First-principles data

formula  symmetry  case  theory  electron affinity [eV]
orthorhombic Ag2TeS  Cmc2_1, no. 36  (100) facet, film thickness 11.1 Å  DFT (PBEsol)  4.57
RbNaMgO2  -  (001) surface slab, ~9 Å thick, indexed on the ordered crystal's axes, outermost Rb replaced by Tl  DFT-LDA  2.33